DFT results

amorphous InGaZnO4, Zn atom (bonded to 4 O; 2.52 Å from the defect) at an O vacancy (charge +2; the missing O was bonded to 2 In, 1 Ga and 1 Zn; nearest metals In at 2.3 Å, In at 2.3 Å, Zn at 2.5 Å, Ga at 2.9 Å and Ga at 3.2 Å) | r2SCAN (remark: such values missed their lab check; a learned potential made the glass) | C_Q (e²qQ/h) of ⁶⁷Zn: -35.8 MHz | asymmetry η_Q of the quadrupole coupling tensor: 0.68